Simulation summary

- interstitial O near the interface of HfO2 on GaN(0001), 1.0 Å into the amorphous HfO2 from interface 1, the Ga face, (0001), of GaN against HfO2, bonded to 2 Ga + 1 N at charge +2, bonded to 1 Ga + 2 Hf at charge -2: HISS (remark: one site in one model; the defect moves or rebonds away from this site; its depth differs with its charge; the same calculation in HSE06 missed its lab check) transition level above valence band of GaN (+2/0) 0.92 eV
- MgZn3Se4 [P-43m, #215], substitutional Au impurity at the Mg site, chemically ordered alloy: HSE06 zero phonon line (electron capture at charge 0) 1.73 eV, relaxation energy (electron capture at charge 0) 0.29 eV, mean phonon energy (electron capture at charge 0) 20 meV, lower bound on the Huang Rhys factor (electron capture at charge 0) 14.2, classical barrier to nonradiative capture (electron capture at charge 0) 1.80 eV, emission peak if radiative (electron capture at charge 0) 1.44 eV
- Al(C2H5)3 adsorbed on (110)-oriented, Al/Co-terminated CoAl after prior adsorption of 2.2 CH2CHCH2 per nm², periodic surface cell of 0.91 square nanometres: r2SCAN+rVV10//rev-vdW-DF2 (remark: the same calculation in rev-vdW-DF2 missed its lab check on clean surfaces; an adsorbed state may be short-lived; the slab's lower magnetic state isn't used) adsorption energy (negative if bound) -1.26 eV, change in adsorption energy from the clean surface (positive if weaker) 0.63 eV
- Ge(110) whose top-layer Ge atoms each carry one F, etch step (*Ge)(*GeF)GeF2 + H(g) → (*GeF)GeHF2 + *Ge• (H• breaking the Ge-Ge back bond; once the site has reacted with 1 F2), in-plane supercell area: 1.36 nm2: rev-vdW-DF2//r2SCAN+rVV10 (remark: not checked against measurements) reaction energy (from the separated reactants to the product) -2.26 eV
- gaseous Ge(CH2CH3)4: ωB97X-D3(BJ) dipole moment 0.00 D
- a-Ga-Zn-O (cation ratio Ga:Zn = 5:1), Ga atom (bonded to 5 O; 3.87 Å from the defect) at an O vacancy (charge +2; the missing O was bonded to 3 Ga and 1 Zn; nearest metals Zn at 2.3 Å, Ga at 2.4 Å, Ga at 2.5 Å, Ga at 2.6 Å and Ga at 3.2 Å): r2SCAN (remark: not checked against measurements; a learned potential made the glass; includes a lasting rearrangement of the glass; without the cell's charged background, about 0.2 eV higher per unit of positive charge; with the core hole its sign may differ) initial-state Ga 1s binding-energy shift (relative to its element's mean in the defect-free film) -0.01 eV, initial-state Ga 1s binding-energy shift (relative to the same atom without the defect) 0.04 eV
- AlN [P63mc, #186], Li_i at the ⟨c⟩ screw threading dislocation core, Burgers vector b = [0001], ξ ∥ [0001], most stable core structure found, defect spacing of 10.0 Å along the dislocation line: r2SCAN distance from Li to its nearest atom (at the core, charge +1) 1.88 Å, Löwdin charge of Li (at the core, charge +1) 0.80 e, distance of its best site from the core's centre (charge +1) 3.3 Å, excess Voronoi volume of its best site in the clean core (charge +1) 5.6 %
- Ag atom inserted into amorphous Ni50Ta50, largest-void insertion with ionic relaxation, mean of the per-site values: r2SCAN (remark: a learned potential made the glass) Bader charge of Ag (at the easiest hop's saddle) -0.62 e, Bader volume of Ag (at the easiest hop's saddle) 17.6 Å³, magnetic moment of Ag (at the easiest hop's saddle) 0 μB, distance from Ag to its nearest atom (at the easiest hop's saddle) 2.42 Å
- amorphous In-Ga-Zn oxide (In:Ga:Zn = 2:3:1), O atom (bonded to 2 Ga and 2 Zn; 3.89 Å from the defect) at an O vacancy holding one H (charge +1; as H on metal; the missing O was bonded to 2 In and 2 Ga; nearest metals Ga at 1.9 Å, Ga at 2.4 Å, In at 2.4 Å, In at 2.8 Å and In at 3.4 Å): r2SCAN (remark: such values missed their lab check; a learned potential made the glass) quadrupole coupling C_Q of ¹⁷O 3.66 MHz, field-gradient asymmetry η 0.82
- 6-layer stack of BN in Ab Bc Ca Ab Ca Ab stacking, stacking order: bottom → top, anions: uppercase: optB86b-vdW (remark: not checked against measurements; this method probably binds layers somewhat too strongly) interlayer binding energy (per interface) 25.66 meV/Å²
- SnCl2 + SiCl3 → SnCl + SiCl4 (abstraction, gas phase): PW6B95-D3(BJ)//ωB97X-D3(BJ) reaction enthalpy at 298 K -47.4 kJ/mol
- TiSi [Pnma, #62], Pd diffusing by the vacancy mechanism, replacing titanium, paired with a titanium vacancy, with b < c < a: optB86b-vdW on r2SCAN geometries (remark: not checked against measurements) solute-vacancy binding energy (positive if they attract) 0.41 eV
- SiHCl surface species on C54-TiSi2(131) with Si and Ti in the outermost layer (axis lengths a < b < c): optB88-vdW//rev-vdW-DF2 (remark: the same calculation in rev-vdW-DF2 missed its lab check) formation energy (against SiH4(g), HCl(g) and H2(g)) -2.31 eV
- Si0.5Ge0.5(100) (2×1), H-capped on every dimer atom, with 19.6 nm⁻² of extra O added, recoil ejection of H from the surface, H knocked outward at 0° to the surface normal, starting 0.63 Å below the highest atom, 1 H-O bond to the substrate, 1.22 nm² supercell at 0 K: r2SCAN+rVV10 on r2SCAN geometries (remark: not checked against measurements) frozen-atom removal energy (to take neutral H far away with every atom frozen) 5.23 eV
- wurtzite GaN [P63mc, #186], substitutional Ir impurity at the Ga site, charge -1, spin 3/2, about C3v symmetry, nucleus: Ga with 4 N at 1.95 Å, 5.25 Å from the atom with the most spin: HSE06 (remark: the isotropic part lacks core polarization) principal ⁶⁹Ga hyperfine value (smallest in size) 6.15 MHz, principal ⁶⁹Ga hyperfine value (middle in size) 6.15 MHz, principal ⁶⁹Ga hyperfine value (largest in size) 7.51 MHz
- cubic Y2O3 [Ia-3], interstitial B: r2SCAN (remark: this charge state isn't settled) Bader charge of the B atom (defect charge -2) -0.65 e, Bader charge of the B atom (defect charge -3) -1.06 e
- vitreous CaMgSi2O6, one He atom, at one supercell's bottleneck, with a closest He–Ca contact of 2.14 Å and its centre 1.92 Å from the nearest atom of the empty host: PBE0-D3(BJ) on r2SCAN+rVV10 geometries (remark: not checked against measurements; a learned potential made the glass; bonds of the glass change; what the saddle joins is unconfirmed; the barrier is only a lower bound for its path) barrier to permeation (highest point of the easiest path through the glass, relative to the free gas) 0.88 eV, barrier to diffusion (highest point of the easiest path through the glass, relative to the lowest site) 0.82 eV
- H2O2-mediated Sc-N cleavage of cluster Sc(OH)2(H2O)-NHSc(OH)2(H2O) (modelling ScN) in aqueous solution, O-O bond kept, 3 additional explicit water molecules, 1 M etchant, pathway in which the metal first binds the incoming group: ωB97M-V/SMD//B3LYP-D4 (remark: this method missed its lab check; the change with temperature is unreliable; the metal has fewer neighbors than in many solids, so may react far more easily than its film; the metal may hold too few waters; ωB97M-V's barriers on metals are below measured ones; forms with a further bridge, which can be much lower, were left out) Gibbs energy barrier at 80 °C (largest rise from the reactants or any minimum reached first, even off the path) 57.7 kJ/mol
- aqueous cleavage of the Si-O bond of Si(OH)2-O in the ring Si(OH)2O(Si(OH)2O)2 (a cluster model of strained SiO2) by HF2⁻, 1 M etchant, 3 more waters treated explicitly, associative channel: ωB97M-V/SMD//B3LYP-D4 (remark: this method missed its lab check) Gibbs energy of the intermediate relative to the separated reactants (adduct, 25 °C) 9.7 kJ/mol
- Ru(Me-amd)2(CO)2 adsorbed on Ru(10-15) precovered with 1.8 Me-amd per nm², 1.69 nm² cell, Me-amd: N,N'-dimethylacetamidinate: RPBE//rev-vdW-DF2 (remark: the same calculation in rev-vdW-DF2 missed its lab check on clean surfaces; an adsorbed state may be short-lived; it binds differently on the clean surface) change in adsorption energy from the clean surface (positive if weaker) 2.87 eV
- one Zn atom on free-standing monolayer 1H-MoTe2 with two Te vacancies, one in each face and as close as they can be: rev-vdW-DF2 on r2SCAN+rVV10 geometries (remark: the same calculation in r2SCAN+rVV10 missed its lab check; at its deepest site the atom has taken the place of one Mo, which it pushed off) binding energy (at its deepest site, against the free atom, positive if bound) 0.51 eV, energy relative to an adatom on the pristine sheet (at its deepest site) -0.36 eV
- bare InP(110), Ti atom (in C6H18N3Ti; bonded to 3 N, and to P of the surface) of the adsorbed product of the step Ti(NMe2)4 → Ti(NMe2)3* + NMe2*, coverage 0.68 per nm²: PBEsol ΔSCF on r2SCAN+rVV10 geometries (remark: its lab check passed, but had no case like this; its calibration, in a metal, may not carry over; the product may have lower forms; less sure, as electrons probably drifted into a level that the hole pulls down; less sure for a transition metal in a compound) core-level Ti 2p3/2 binding energy (from the vacuum level of the adsorbate-free surface, calibrated to one measured line) 460.52 eV
- SiO2/Al0.25Ga0.75N stack with interfaces on the polar Al0.25Ga0.75N faces, N atom (bonded to 1 Al at 1.79 Å and 2 Ga at 1.84 to 1.85 Å; 0.0 Å from the defect's centre; 1.0 Å into the Al0.25Ga0.75N from the interface at the N face (000-1) of Al0.25Ga0.75N) at an N dangling bond (backed by two Ga and one Al) (charge -1; 1.0 Å into the Al0.25Ga0.75N from the interface at the N face (000-1) of Al0.25Ga0.75N) in a stack: HSE06 ΔSCF (remark: atoms' shifts narrowly missed their lab check; one small model of the interface) core-level N 1s binding-energy shift (relative to the same atom without the defect) -2.89 eV
- β-Si3N4, substitutional vanadium impurity at the Si site, charge 0, spin 1/2, about Cs symmetry, nucleus: Si with 4 N at 1.71 to 1.74 Å, 3.01 Å from the atom with the most spin: r2SCAN on HSE06 geometries net spin on the atom (in its Voronoi cell) 0.006 electrons